{"compound": "NH4⁺-assisted Zr–O cleavage by aqueous HF2⁻ in the Zr(OH)3-OZr(OH)3 model of ZrO2", "system": "3 further explicit waters, etchant at 1 mol/L, its parts already together, a path on which the metal first binds the new group", "method": "ωB97M-V/C-PCM//B3LYP-D4", "remark": "this method missed its lab check; includes the metal's uptake of water; the metal may hold too few waters; forms with a further bridge, which can be much lower, were left out", "reactant-complex free energy at 25 °C, referenced to the free reactants [kJ mol⁻¹]": -56.8, "activation free energy from the separated reactants to the first transition state (Zr–F bond formation) at 25 °C [kJ mol⁻¹]": -51.6, "relative Gibbs energy of intermediate 1 (bond intact, new group other than H2O on the metal center, 25 °C, separated reactants = 0) [kJ mol⁻¹]": -135.5, "free energy at 25 °C of the second activated complex (2 hydrogen transfers) relative to the sum of the individual reactant free energies [kJ mol⁻¹]": -89.6, "second-intermediate free energy referenced to the free reactants (bond not yet broken, entering group other than water bonded to the metal, 25 °C) [kJ mol⁻¹]": -123.5, "ΔG of INT3 vs. separated reactants (bond intact, new ligand other than H2O on the metal, 25 °C) [kJ mol⁻¹]": -204.4}
{"compound": "SiH4 adsorbed on Si/Ti-terminated Ti5Si3(0001)", "method": "RPBE//rev-vdW-DF2", "remark": "the same calculation in rev-vdW-DF2 missed its lab check; its magnetic state may differ from rev-vdW-DF2's; the program warned about an electronic state", "ΔE_ads (negative for stable adsorption) [eV]": -1.66}
{"compound": "the gas-phase ligand exchange Si(CH3)4 + Zn(C2H5)2 → Si(CH2CH3)(CH3)3 + Zn(C2H5)(CH3)", "method": "ωB97X-D3(BJ)", "r(Si–C) for the bond formed in the first product [Å]": 1.88, "Mayer bond order between the newly bonded Si and C atoms in the first product": 1.07, "Hirshfeld charge q(Si) in the first product [e]": 0.38, "length of the new zinc–carbon bond in the second reaction product [Å]": 1.94, "Mayer bond index for the Zn-C bond formed in the second product": 1.01, "q_Hirshfeld(Zn) in product 2 [e]": 0.48}
{"compound": "reaction Sn(SH)(g) + e⁻ → Sn(g) + SH⁺(g) + 2e⁻", "method": "r2SCAN-D4//ωB97X-D3(BJ)", "remark": "not checked against measurements; an atom's spin-orbit lowering may be too small", "thermochemical threshold Eth(0 K) [eV]": 13.42}
{"compound": "bare Co(0001)", "system": "surface Co atom (bonded to 9 Co, and to Pt of the adsorbate; 0.1 Å below the adsorbate-free surface's top heavy atom) beside reacted Pt(MeCp)Me3 (split into C7H10Pt (on Co) and 2 × CH3 (on Co)), coverage 1.19 per nm²", "method": "RPBE ΔSCF on r2SCAN+rVV10 geometries", "remark": "its lab check passed, but had no case like this; other products may be lower; about the mean of a spin-split line", "Co 2p3/2 core-level shift with respect to the substrate line [eV]": 0.01}
{"compound": "S substituting for Si at the Σ5 (210)[001] symmetric tilt grain boundary in fluorite NiSi2", "system": "one solute atom per 1.30 nm²", "method": "RPBE", "remark": "not checked against measurements", "min E_seg vs. substitutional solute in bulk NiSi2 (E_seg < 0: segregation favored) [eV]": -0.88}
{"compound": "amorphous indium zinc oxide with an atomic In:Zn ratio of 5:1", "system": "In atom (bonded to 6 O; 3.54 Å from the defect) at an O vacancy (charge +2; the missing O was bonded to 4 In; nearest metals In at 2.1 Å, In at 2.2 Å, In at 2.3 Å, In at 2.3 Å and In at 3.4 Å)", "method": "HSE06 on r2SCAN geometries", "remark": "such values missed their lab check, which had only other elements; a learned potential made the glass; includes a lasting rearrangement of the glass", "¹¹⁵In C_Q [MHz]": 177}
{"compound": "a-SiOₓ (x = 1.5, Si44O66 model)", "system": "one H2 molecule, at one cell's bottleneck, in a ring of 6 Si and 6 O atoms, centred 2.23 Å from the nearest atom of the undisturbed glass, closest contact H to O 2.46 Å", "method": "rev-vdW-DF2 on r2SCAN+rVV10 geometries", "remark": "not checked against measurements; the glass is a bond-switching model", "percolation barrier for permeation through the glass, measured from the free gas [eV]": 0.35, "activation energy for diffusion, from the most stable site to the top of the easiest path through the glass [eV]": 0.50}
{"compound": "w-AlN", "system": "Sb replacing Al", "method": "DD-RSH-CAM", "r_min(Sb–N), charge state q = +2 [Å]": 1.96, "Sb displacement from the ideal lattice site, charge state +2 [Å]": 0.01, "r_min(Sb–N), charge state q = 0 [Å]": 2.05, "Sb displacement from the ideal lattice site, charge state 0 [Å]": 0.04, "r_min(Sb–N), charge state q = -1 [Å]": 2.09, "Sb displacement from the ideal lattice site, charge state -1 [Å]": 0.25}
{"compound": "amorphous indium zinc oxide with an atomic In:Zn ratio of 1:5", "system": "Zn atom (bonded to 4 O; 3.97 Å from the defect) at interstitial H (charge -1; as a hydroxyl; nearest metals Zn at 2.4 Å, Zn at 2.5 Å, Zn at 2.5 Å, Zn at 2.5 Å and Zn at 2.6 Å)", "method": "r²SCAN", "remark": "not checked against measurements; a learned potential made the glass; it may ionize in a larger cell; metals trap two of the electrons, and in HSE06 such forms are almost never as stable as charge +1; without the cell's charged background, about 0.2 eV higher per unit of positive charge; with the core hole its sign may differ", "Zn 1s binding energy shift without final-state effects, relative to the Zn average in the defect-free film [eV]": 0.21, "initial-state ΔBE(Zn 1s) vs. the same atom without the defect [eV]": -0.01}
{"compound": "rutile-phase TiO2 containing 2 In and 2 Ta in place of Ti atoms per 8 formula units", "system": "lowest arrangement found, stress-free, space group Ima2, the ideal rutile cell's axes a ≤ b, single domain at 0 K and fixed strain", "method": "PBEsol", "remark": "the same calculation in r2SCAN+rVV10 missed its lab check; undoped rutile TiO2 comes out much too soft", "avg. static dielectric constant κ": 97.8, "static κ along the a axis": 98.4, "total (electronic + ionic) dielectric constant along b": 98.4, "static εr along c": 96.7}
{"compound": "gas-phase reaction [BH2(NEt2)]2 → 2 BH2(NEt2)", "method": "a collision-limit estimate on CCSD(T)//PBE0-D3(BJ)", "remark": "not checked against measurements", "maximum possible log10 k∞ at 200 °C, k∞ in s⁻¹": 11.7}